Relaxed structures from a DFT study of SiMe3Cl adsorbed on Ge(100)-(2×1), with one SH and one H on each dimer, and every SH on the same side of the row

They can include metastable forms and reference structures, such as a clean host or a free molecule. Learned potentials proposed many of the starting structures, and made any amorphous part.

A slab (C3ClGe56H33S4Si), relaxed in r2SCAN+rVV10 with the first 32 atoms held:
98
Lattice="11.3135 0 0 0 11.3135 0 0 0 33" pbc="T T F"
H 3.677 0.849 5.008
H 9.332 0.846 5.002
H 4.809 1.98 5.006
H 10.468 1.982 5.001
H 0.847 3.673 5.001
H 6.505 3.678 5.008
H 1.982 4.81 5.002
H 7.637 4.81 5.006
H 3.675 6.502 5
H 9.333 6.506 5.008
H 4.812 7.638 5.001
H 10.465 7.64 5.005
H 0.85 9.334 5.009
H 6.503 9.33 5.001
H 1.98 10.467 5.006
H 7.641 10.466 5
Ge 2.828 0 5.938
Ge 8.485 0 5.938
Ge 0 2.828 5.938
Ge 5.657 2.828 5.938
Ge 2.828 5.657 5.938
Ge 8.485 5.657 5.938
Ge 0 8.485 5.938
Ge 5.657 8.485 5.938
Ge 1.414 1.414 7.353
Ge 7.071 1.414 7.353
Ge 4.243 4.243 7.353
Ge 9.899 4.243 7.353
Ge 1.414 7.071 7.353
Ge 7.071 7.071 7.353
Ge 4.243 9.899 7.353
Ge 9.899 9.899 7.353
Ge 11.292 0.021 8.763
Ge 8.507 2.807 8.757
Ge 2.807 2.852 8.76
Ge 0.022 5.635 8.756
Ge 5.635 5.679 8.763
Ge 2.848 8.466 8.758
Ge 8.463 8.507 8.76
Ge 5.676 11.293 8.756
Ge 4.242 1.414 10.085
Ge 7.073 4.239 10.087
Ge 9.901 7.069 10.084
Ge 1.416 9.899 10.092
Ge 7.066 9.899 10.249
Ge 9.898 1.418 10.254
Ge 1.415 4.247 10.253
Ge 4.237 7.074 10.253
Ge 8.495 5.647 11.449
Ge 5.664 2.818 11.452
Ge 0.009 8.47 11.452
Ge 2.838 11.31 11.455
Ge 8.474 0.004 11.704
Ge -0.001 2.838 11.712
Ge 2.82 5.667 11.717
Ge 5.646 8.493 11.709
Ge 1.496 1.344 12.992
Ge 6.988 1.481 13.019
Ge 4.314 4.161 12.989
Ge 9.834 4.331 13.02
Ge 7.146 6.995 12.98
Ge 1.332 7.15 13.035
Ge 9.971 9.822 12.974
Ge 4.167 9.986 13.024
Ge 6.217 5.094 14.229
Ge 9.003 7.965 14.242
Ge 0.513 10.796 14.238
Ge 5.129 0.53 14.295
Ge 3.351 2.309 14.27
Ge 7.985 3.332 14.261
Ge 10.785 6.188 14.304
Ge 2.296 9.027 14.274
H 5.496 0.166 15.741
H 8.318 2.998 15.723
H 2.654 8.678 15.724
H 11.137 5.824 15.753
S 8.332 8.728 16.247
S 11.223 0.221 16.267
S 2.635 2.93 16.296
H 4.763 6.282 16.25
S 5.822 5.467 16.422
H 3.702 3.726 16.53
H 7.666 7.596 16.565
H 10.586 10.398 16.615
H 4.721 9.003 17.15
Cl 2.479 6.601 17.785
H 1.827 9.929 17.967
H 5.6 7.922 18.236
C 4.847 8.711 18.195
H 5.24 9.578 18.733
Si 3.244 8.159 18.962
C 1.978 9.515 18.965
H 1.014 9.154 19.329
H 2.301 10.333 19.615
H 4.218 6.613 20.622
C 3.517 7.449 20.657
H 2.582 7.089 21.088
H 3.928 8.209 21.327

A slab (C3ClGe56H33S4Si), relaxed in r2SCAN+rVV10 with the first 32 atoms held:
98
Lattice="11.3135 0 0 0 11.3135 0 0 0 33" pbc="T T F"
H 3.677 0.849 5.008
H 9.332 0.846 5.002
H 4.809 1.98 5.006
H 10.468 1.982 5.001
H 0.847 3.673 5.001
H 6.505 3.678 5.008
H 1.982 4.81 5.002
H 7.637 4.81 5.006
H 3.675 6.502 5
H 9.333 6.506 5.008
H 4.812 7.638 5.001
H 10.465 7.64 5.005
H 0.85 9.334 5.009
H 6.503 9.33 5.001
H 1.98 10.467 5.006
H 7.641 10.466 5
Ge 2.828 0 5.938
Ge 8.485 0 5.938
Ge 0 2.828 5.938
Ge 5.657 2.828 5.938
Ge 2.828 5.657 5.938
Ge 8.485 5.657 5.938
Ge 0 8.485 5.938
Ge 5.657 8.485 5.938
Ge 1.414 1.414 7.353
Ge 7.071 1.414 7.353
Ge 4.243 4.243 7.353
Ge 9.899 4.243 7.353
Ge 1.414 7.071 7.353
Ge 7.071 7.071 7.353
Ge 4.243 9.899 7.353
Ge 9.899 9.899 7.353
Ge 11.292 0.022 8.763
Ge 8.507 2.807 8.757
Ge 2.807 2.85 8.76
Ge 0.023 5.634 8.756
Ge 5.635 5.679 8.763
Ge 2.848 8.466 8.758
Ge 8.461 8.507 8.76
Ge 5.676 11.293 8.757
Ge 4.243 1.414 10.088
Ge 7.074 4.24 10.087
Ge 9.901 7.07 10.081
Ge 1.419 9.902 10.092
Ge 9.897 1.417 10.254
Ge 1.414 4.245 10.252
Ge 4.237 7.075 10.254
Ge 7.063 9.899 10.25
Ge 8.497 5.649 11.449
Ge 0.008 8.475 11.446
Ge 5.665 2.82 11.453
Ge 2.842 11.308 11.461
Ge 8.47 0.005 11.704
Ge 11.312 2.836 11.711
Ge 2.821 5.665 11.713
Ge 5.643 8.494 11.716
Ge 1.496 1.343 12.992
Ge 6.982 1.478 13.02
Ge 4.317 4.166 12.988
Ge 9.831 4.325 13.02
Ge 7.149 6.997 12.982
Ge 1.329 7.151 13.021
Ge 9.969 9.822 12.97
Ge 4.165 9.984 13.04
Ge 6.221 5.1 14.23
Ge 9.009 7.965 14.244
Ge 0.508 10.798 14.237
Ge 5.128 0.531 14.309
Ge 3.351 2.315 14.266
Ge 7.98 3.327 14.262
Ge 10.786 6.186 14.292
Ge 2.284 9.021 14.275
H 8.315 2.996 15.724
H 11.147 5.831 15.742
H 2.627 8.659 15.726
H 5.501 0.177 15.753
H 5.142 6.646 16.246
S 11.22 0.252 16.256
S 2.653 2.991 16.286
S 8.391 8.753 16.252
S 5.873 5.527 16.421
H 3.696 3.833 16.455
H 7.764 7.62 16.634
H 10.522 10.462 16.596
H 2.322 6.764 17.224
Cl 4.853 8.912 17.716
H 1.633 9.78 17.968
H 3.419 5.87 18.282
C 2.656 6.651 18.258
H 1.801 6.301 18.843
Si 3.301 8.247 18.961
C 2.012 9.58 18.971
H 2.416 10.516 19.361
H 1.166 9.288 19.599
H 4.842 7.237 20.608
C 4.051 7.988 20.641
H 4.479 8.915 21.026
H 3.29 7.648 21.348

A slab (C3ClGe56H33S4Si), relaxed in r2SCAN+rVV10 with the first 32 atoms held:
98
Lattice="11.3135 0 0 0 11.3135 0 0 0 33" pbc="T T F"
H 3.677 0.849 5.008
H 9.332 0.846 5.002
H 4.809 1.98 5.006
H 10.468 1.982 5.001
H 0.847 3.673 5.001
H 6.505 3.678 5.008
H 1.982 4.81 5.002
H 7.637 4.81 5.006
H 3.675 6.502 5
H 9.333 6.506 5.008
H 4.812 7.638 5.001
H 10.465 7.64 5.005
H 0.85 9.334 5.009
H 6.503 9.33 5.001
H 1.98 10.467 5.006
H 7.641 10.466 5
Ge 2.828 0 5.938
Ge 8.485 0 5.938
Ge 0 2.828 5.938
Ge 5.657 2.828 5.938
Ge 2.828 5.657 5.938
Ge 8.485 5.657 5.938
Ge 0 8.485 5.938
Ge 5.657 8.485 5.938
Ge 1.414 1.414 7.353
Ge 7.071 1.414 7.353
Ge 4.243 4.243 7.353
Ge 9.899 4.243 7.353
Ge 1.414 7.071 7.353
Ge 7.071 7.071 7.353
Ge 4.243 9.899 7.353
Ge 9.899 9.899 7.353
Ge 11.292 0.022 8.763
Ge 8.507 2.807 8.757
Ge 2.807 2.85 8.76
Ge 0.022 5.634 8.756
Ge 5.635 5.679 8.763
Ge 2.848 8.466 8.757
Ge 8.461 8.507 8.759
Ge 5.676 11.293 8.756
Ge 4.243 1.414 10.087
Ge 7.074 4.24 10.087
Ge 9.901 7.069 10.081
Ge 1.418 9.901 10.091
Ge 9.896 1.417 10.255
Ge 1.414 4.245 10.252
Ge 4.237 7.075 10.253
Ge 7.063 9.899 10.25
Ge 8.497 5.648 11.448
Ge 0.007 8.474 11.447
Ge 5.665 2.82 11.453
Ge 2.842 11.307 11.458
Ge 8.47 0.004 11.705
Ge 11.312 2.836 11.711
Ge 2.82 5.665 11.714
Ge 5.642 8.494 11.714
Ge 1.496 1.341 12.989
Ge 6.981 1.478 13.021
Ge 4.316 4.165 12.988
Ge 9.831 4.325 13.02
Ge 7.147 6.996 12.98
Ge 1.329 7.151 13.023
Ge 9.968 9.821 12.972
Ge 4.163 9.984 13.036
Ge 6.221 5.099 14.231
Ge 9.006 7.965 14.245
Ge 0.506 10.799 14.24
Ge 5.127 0.528 14.307
Ge 3.35 2.312 14.263
Ge 7.98 3.328 14.262
Ge 10.784 6.186 14.293
Ge 2.287 9.019 14.277
H 8.315 2.997 15.724
H 11.141 5.831 15.745
H 2.648 8.645 15.721
H 5.499 0.168 15.751
S 11.203 0.281 16.243
S 2.648 2.992 16.28
H 5.127 6.626 16.256
S 8.381 8.749 16.254
S 5.88 5.522 16.423
H 3.701 3.819 16.457
H 7.765 7.61 16.637
H 10.502 10.498 16.596
H 2.404 6.502 17.123
H 1.42 9.445 17.749
Cl 4.711 8.812 17.884
C 2.627 6.411 18.189
H 3.44 5.69 18.303
H 1.741 5.997 18.677
C 1.697 9.284 18.791
Si 3.072 8.05 18.948
H 1.983 10.254 19.204
H 0.809 8.935 19.326
C 3.627 7.848 20.71
H 4.474 7.163 20.781
H 3.926 8.805 21.14
H 2.813 7.443 21.317

A slab (C3ClGe56H33S4Si), relaxed in r2SCAN+rVV10 with the first 32 atoms held:
98
Lattice="11.3135 0 0 0 11.3135 0 0 0 33" pbc="T T F"
H 3.677 0.849 5.008
H 9.332 0.846 5.002
H 4.809 1.98 5.006
H 10.468 1.982 5.001
H 0.847 3.673 5.001
H 6.505 3.678 5.008
H 1.982 4.81 5.002
H 7.637 4.81 5.006
H 3.675 6.502 5
H 9.333 6.506 5.008
H 4.812 7.638 5.001
H 10.465 7.64 5.005
H 0.85 9.334 5.009
H 6.503 9.33 5.001
H 1.98 10.467 5.006
H 7.641 10.466 5
Ge 2.828 0 5.938
Ge 8.485 0 5.938
Ge 0 2.828 5.938
Ge 5.657 2.828 5.938
Ge 2.828 5.657 5.938
Ge 8.485 5.657 5.938
Ge 0 8.485 5.938
Ge 5.657 8.485 5.938
Ge 1.414 1.414 7.353
Ge 7.071 1.414 7.353
Ge 4.243 4.243 7.353
Ge 9.899 4.243 7.353
Ge 1.414 7.071 7.353
Ge 7.071 7.071 7.353
Ge 4.243 9.899 7.353
Ge 9.899 9.899 7.353
Ge 11.292 0.022 8.763
Ge 2.807 2.849 8.759
Ge 8.508 2.806 8.757
Ge 0.022 5.634 8.757
Ge 5.636 5.679 8.762
Ge 2.849 8.466 8.757
Ge 8.462 8.507 8.759
Ge 5.677 11.292 8.758
Ge 4.243 1.413 10.088
Ge 7.074 4.24 10.086
Ge 9.899 7.07 10.081
Ge 1.419 9.901 10.09
Ge 9.897 1.416 10.255
Ge 1.412 4.24 10.251
Ge 4.239 7.075 10.251
Ge 7.068 9.9 10.251
Ge 8.496 5.648 11.45
Ge 0.005 8.476 11.444
Ge 5.666 2.821 11.45
Ge 2.842 11.306 11.46
Ge 8.475 0.006 11.709
Ge 11.31 2.831 11.715
Ge 2.821 5.662 11.705
Ge 5.647 8.494 11.711
Ge 1.494 1.335 12.996
Ge 6.982 1.482 13.021
Ge 4.316 4.167 12.983
Ge 9.828 4.325 13.022
Ge 7.148 6.996 12.982
Ge 1.329 7.144 13.008
Ge 9.975 9.822 12.979
Ge 4.171 9.982 13.033
Ge 6.211 5.105 14.235
Ge 9.01 7.962 14.243
Ge 0.529 10.778 14.249
Ge 5.128 0.531 14.306
Ge 3.352 2.313 14.257
Ge 7.974 3.334 14.268
Ge 10.789 6.186 14.289
Ge 2.302 8.999 14.262
H 8.312 2.997 15.727
H 11.151 5.833 15.739
H 2.657 8.61 15.7
H 5.499 0.184 15.752
H 5.029 6.604 16.223
S 8.392 8.75 16.25
S 11.284 0.18 16.303
S 2.632 2.983 16.272
S 5.827 5.537 16.42
H 3.706 3.773 16.492
H 7.751 7.623 16.628
H 10.596 10.379 16.626
Cl 4.869 9.046 17.579
H 1.417 8.932 17.692
H 2.795 0.325 18.025
H 2.07 7.476 18.459
C 1.873 8.54 18.602
Si 3.42 9.475 19.036
C 3.159 11.309 19
H 4.085 0.533 19.215
H 1.141 8.641 19.409
H 2.415 0.29 19.746
H 4.319 7.817 20.634
C 4.131 8.892 20.652
H 5.073 9.397 20.871
H 3.436 9.101 21.47
